DFT results

compound & case & functional & remark & result \\
\hline
unmodified molybdenum (110) & ordered monolayer of the phosphonic acid C6H7O3P (R-PO(OH)2 → RPO3H* + ½ H2, R = phenyl) & r2SCAN+rVV10 on rev-vdW-DF2 geometries & not checked against measurements; a small difference, which magnifies errors & ΔE per added molecule (3.58 → 4.09 molecules/nm², ΔE < 0 favorable) -3.8 eV; ΔE per added molecule (4.09 → 4.77 molecules/nm², ΔE < 0 favorable) -4.5 eV \\
bare (100) surface of TiN & ordered monolayer of the thiol C4H10S (R-SH → RS* + ½ H2, R = butyl) & rev-vdW-DF2 & not checked against measurements; a small difference, which magnifies errors & ΔE per added molecule (3.20 → 3.74 molecules/nm², ΔE < 0 favorable) -1.1 eV; ΔE per added molecule (3.74 → 4.48 molecules/nm², ΔE < 0 favorable) -1.5 eV \\
bare anatase TiO2(101) & ordered monolayer of the phosphonic acid C4H11O3P (R-PO(OH)2 → RPO3H* + H*, R = butyl, H* on a surface anion) & optB88-vdW on rev-vdW-DF2 geometries & not checked against measurements; a small difference, which magnifies errors & ΔE per added molecule (2.58 → 3.45 molecules/nm², ΔE < 0 favorable) -2.4 eV \\
bare W(110) slab & inhibitor layer of trimethoxy(propyl)silane (bound by Si(nPr)(OMe)3 → SiC5H13O2* + CH2O* + ½ H2), 1.48 nm² cell & RPBE//r2SCAN+rVV10 & r2SCAN+rVV10 missed its lab check on layers' densities and losses & reaction energy per added molecule from 0 to 0.7 per nm² -0.47 eV; reaction energy per added molecule from 0.7 to 1.3 per nm² 0.19 eV \\
hydroxylated m-ZrO2(-111) with 4.5 bridging OH/nm² & inhibitor layer of (dimethylamino)trimethylsilane (bound by SiMe3(NMe2) + H* → SiC3H9* + C2H7N), 1.33 nm² cell & ωB97M-V//r2SCAN+rVV10 & r2SCAN+rVV10 missed its lab check on layers' densities and losses & reaction energy per added molecule from 0 to 0.8 per nm² -1.08 eV; reaction energy per added molecule from 0.8 to 1.5 per nm² -1.14 eV; reaction energy per added molecule from 1.5 to 2.3 per nm² -1.13 eV; reaction energy per added molecule from 2.3 to 3 per nm² -1.06 eV; reaction energy per added molecule from 3 to 3.8 per nm² 0.72 eV \\
unmodified copper (100) & ordered monolayer of the phosphonic acid C6H7O3P (R-PO(OH)2 → RPO3* + H2, R = phenyl) & rev-vdW-DF2 & not checked against measurements; a small difference, which magnifies errors & ΔE per added molecule (3.94 → 4.51 molecules/nm², ΔE < 0 favorable) 0.4 eV; ΔE per added molecule (4.51 → 5.26 molecules/nm², ΔE < 0 favorable) 3.8 eV \\
amorphous Al2O3 with 7.2 OH/nm² & inhibitor layer of (dimethylamino)dimethyl(octyl)silane (bound by SiMe2(nOct)(NMe2) + H* → SiC10H23* + C2H7N), 1.11 nm² cell & ωB97M-V//r2SCAN+rVV10 & r2SCAN+rVV10 missed its lab check on layers' densities and losses; one patch of a glass that a learned potential made; the slab has a lower form & reaction energy per added molecule from 0 to 0.9 per nm² -1.73 eV; reaction energy per added molecule from 0.9 to 1.8 per nm² -1.37 eV; reaction energy per added molecule from 1.8 to 2.7 per nm² -1.38 eV; reaction energy per added molecule from 2.7 to 3.6 per nm² -0.87 eV \\
bare rutile SnO2(110) & ordered monolayer of the thiol C18H38S (R-SH → RS* + H*, R = octadecyl, H* on a surface anion) & optB88-vdW on rev-vdW-DF2 geometries & not checked against measurements; sensitive to the slab's thickness; a small difference, which magnifies errors & ΔE per added molecule (2.33 → 3.11 molecules/nm², ΔE < 0 favorable) -3.6 eV \\
amorphous SiO2 with 4.1 OH/nm² & inhibitor layer of pyridine (bound by pyridine → pyridine*), 1.45 nm² cell & HSE06-D3(BJ)//r2SCAN+rVV10 & r2SCAN+rVV10 missed its lab check on layers' densities and losses; one more molecule would fit; one patch of a glass that a learned potential made; the slab has a lower form; this layer may not form & reaction energy per added molecule from 1.4 to 2.1 per nm² -0.77 eV; reaction energy per added molecule from 2.1 to 2.8 per nm² -0.69 eV \\
amorphous HfO2 with 6.7 OH per nm² & inhibitor layer of isopropanol (bound by iPrOH + OH* → C3H7O* + H2O), 1.19 nm² cell & HSE06-D3(BJ)//r2SCAN+rVV10 & r2SCAN+rVV10 missed its lab check on layers' densities and losses; one patch of a glass that a learned potential made & reaction energy per added molecule from 0 to 0.8 per nm² -0.26 eV; reaction energy per added molecule from 0.8 to 1.7 per nm² -0.28 eV; reaction energy per added molecule from 1.7 to 2.5 per nm² -0.26 eV; reaction energy per added molecule from 2.5 to 3.3 per nm² 0.04 eV; reaction energy per added molecule from 3.3 to 4.2 per nm² -0.17 eV \\
amorphous Ta2O5 with 4.7 OH/nm² & inhibitor layer of aniline (bound by aniline + OH* → C6H6N* + H2O), 1.27 nm² cell & ωB97M-V//r2SCAN+rVV10 & r2SCAN+rVV10 missed its lab check on layers' densities and losses; one patch of a glass that a learned potential made; the full layer is unfavourable at 200 °C and 100 Pa; the slab has a lower form & reaction energy per added molecule from 3.1 to 3.9 per nm² 0.26 eV \\
β-Si3N4(0001) with surface group densities of 6.0 nm⁻² (OH) and 6.0 nm⁻² (NH) & inhibitor layer of trimethoxy(propyl)silane (bound by Si(nPr)(OMe)3 + H* → SiC5H13O2* + CH4O), 1.50 nm² cell & HSE06-D3(BJ)//r2SCAN+rVV10 & r2SCAN+rVV10 missed its lab check on layers' densities and losses; the slab has a lower form; this layer may not form & reaction energy per added molecule from 0 to 0.7 per nm² -0.93 eV; reaction energy per added molecule from 0.7 to 1.3 per nm² -0.94 eV; reaction energy per added molecule from 1.3 to 2 per nm² -0.91 eV; reaction energy per added molecule from 2 to 2.7 per nm² 0.14 eV \\
a-WO3 with 4.1 OH/nm² (W native oxide model) & inhibitor layer of bis(dimethylamino)dimethylsilane (bound by SiMe2(NMe2)2 + 2 H* → SiC4H13N* + C2H7N), 1.46 nm² cell & optB88-vdW//r2SCAN+rVV10 & r2SCAN+rVV10 missed its lab check on layers' densities and losses; one patch of a glass that a learned potential made; the first product reacted further & reaction energy per added molecule from 0 to 0.7 per nm² -1.92 eV; reaction energy per added molecule from 0.7 to 1.4 per nm² -1.53 eV; reaction energy per added molecule from 1.4 to 2 per nm² -0.90 eV \\
bare (111) surface of Cu2O & ordered monolayer of the carboxylic acid C12H22O2 (R-COOH → RCOO* + H*, R = undec-10-enyl, H* on a surface anion) & BEEF-vdW on rev-vdW-DF2 geometries & not checked against measurements; a non-stoichiometric surface may be more stable; a small difference, which magnifies errors; at one density or more, not every molecule is bonded to the surface; at one density or more, protons moved, so the layer isn't quite the equation's product; at one density or more, includes a rearrangement of the surface & ΔE per added molecule (3.23 → 4.84 molecules/nm², ΔE < 0 favorable) -0.8 eV \\
bare Ru(0001) & ordered monolayer of the alcohol C4H10O (R-OH → RO* + ½ H2, R = butyl) & r2SCAN+rVV10 on rev-vdW-DF2 geometries & not checked against measurements; a small difference, which magnifies errors & ΔE per added molecule (3.97 → 4.54 molecules/nm², ΔE < 0 favorable) -1.0 eV; ΔE per added molecule (4.54 → 5.29 molecules/nm², ΔE < 0 favorable) -0.9 eV \\
native oxide of Co metal (wurtzite CoO(0001) model, 5.7 bridging OH groups per nm²) & inhibitor layer of 3-hexyne (bound by hexyne + H* → C6H11*), 1.40 nm² cell & r2SCAN+rVV10 & this method missed its lab check on layers' densities and losses; this layer may not form & reaction energy per added molecule from 0 to 0.7 per nm² -2.09 eV; reaction energy per added molecule from 0.7 to 1.4 per nm² -2.12 eV; reaction energy per added molecule from 1.4 to 2.1 per nm² -1.91 eV; reaction energy per added molecule from 2.1 to 2.8 per nm² -1.71 eV; reaction energy per added molecule from 2.8 to 3.6 per nm² -1.14 eV \\